{"formula": "Co at the coincidence interface of Cu(111) with C-terminated 3C-SiC(-1-1-1)", "case": "one solute atom per 0.72 nm², matched at 13:9 surface cells, rotated by 13.9°, SiC strained by -1.4% and -1.4%", "xc": "PBEsol", "remark": "not checked against measurements; an idealized interface, with no sites tried inside the SiC", "minimum segregation energy over all sites, relative to a substitutional site in bulk Cu (negative if bound) [eV]": -0.14}
{"formula": "Bi at the fcc Cu Σ9 (221)[1-10] symmetric tilt GB", "case": "solute concentration at the boundary of 1 atom/0.77 nm²", "xc": "PBEsol", "remark": "the same calculation in r2SCAN missed its lab check", "minimum segregation energy over all sites, relative to a substitutional site in bulk Cu (negative if bound) [eV]": -0.69}
{"formula": "Zr at the coincidence interface of Cu(111) with bcc Ta(110)", "case": "substituted for Cu at a distance of 3.2 Å from the interface, solute areal density 1/(0.78 nm²), lattice-matched with 14:10 surface cells at a relative rotation of 10.2°, Ta lattice strained 3.1% and -2.7%", "xc": "r2SCAN", "remark": "not checked against measurements; an idealized interface, with no sites tried inside the Ta", "energy of the segregated solute minus that of the solute on a substitutional site in bulk Cu [eV]": -0.42}
{"formula": "Ti at the coincidence interface of Cu(111) with O-terminated α-Al2O3(0001)", "case": "substituting on the most open Cu site, one solute atom per 0.72 nm², matched at 13:4 surface cells, rotated by 13.9°, Al2O3 strained by -4.2% and -4.2%", "xc": "r2SCAN", "remark": "not checked against measurements; an idealized interface, with no sites tried inside the Al2O3; a lower, rearranged form isn't counted; the host has moments that may be an artifact", "energy of the segregated solute minus that of the solute on a substitutional site in bulk Cu [eV]": -0.29}
{"formula": "Cr at the Cu(111)/β-Si3N4(0001) coincidence interface", "case": "0.50 nm² of interface per solute atom, surface cell ratio 9:1, relative rotation 0°, residual Si3N4 strain -0.3% / -0.3%", "xc": "r2SCAN", "remark": "not checked against measurements; an idealized interface, with no sites tried inside the Si3N4", "minimum segregation energy over all sites, relative to a substitutional site in bulk Cu (negative if bound) [eV]": -0.60}
{"formula": "S at the Cu/TiN coincidence phase boundary with (111) planes facing each other and N-terminated TiN", "case": "most open Cu site substituted (one solute per 0.66 nm²), 4:3 commensurate cells, misorientation 30°, TiN strains -2.4% and -2.4%", "xc": "r2SCAN", "remark": "not checked against measurements; an idealized interface, with no sites tried inside the TiN", "energy of the segregated solute minus that of the solute on a substitutional site in bulk Cu [eV]": 0.29}
{"formula": "Ti at the Cu/TaN coincidence phase boundary, (111) plane of Cu against the N-terminated (0001) plane of WC-type TaN", "case": "solute at an Cu site, 0.3 Å from the interface plane, 0.66 nm² of interface per solute atom, matching 4:3 surface unit cells, rotated 30°, TaN at -0.6% and -0.6% strain", "xc": "r2SCAN", "remark": "not checked against measurements; an idealized interface, with no sites tried inside the TaN; the two sides sheared, so it depends on the coverage", "energy of the segregated solute minus that of the solute on a substitutional site in bulk Cu [eV]": -3.12}
{"formula": "indium at the coincidence-lattice interface of copper (111) with the oxygen-terminated (0001) face of α-quartz SiO2", "case": "0.66 nm² of interface per solute atom, surface cell ratio 4:1, relative rotation 0°, residual SiO2 strain 2.8% / 2.8%", "xc": "PBEsol", "remark": "not checked against measurements; an idealized interface, with no sites tried inside the SiO2", "minimum segregation energy over all sites, relative to a substitutional site in bulk Cu (negative if bound) [eV]": -0.88}
{"formula": "Al solute at the CSL-matched Cu(111)‖Mo(110) interface", "case": "solute coverage 1 atom per 1.11 nm², 10:8 coincidence cell, 5.3° rotation, Mo strained 0.3% and -1.7%", "xc": "r2SCAN", "remark": "not checked against measurements; an idealized interface, with no sites tried inside the Mo", "minimum segregation energy over all sites, relative to a substitutional site in bulk Cu (negative if bound) [eV]": -0.23}
{"formula": "Sn at the coherent Cu(111)/bilayer h-BN interface", "case": "solute replacing the most compressed Cu atom, one per 0.66 nm², 1:1 surface-cell coincidence, 0° rotation, strain on BN 0.7% and 0.7%", "xc": "r2SCAN+rVV10", "remark": "not checked against measurements; an idealized interface, with no sites tried inside the BN", "energy of the segregated solute minus that of the solute on a substitutional site in bulk Cu [eV]": 0.15}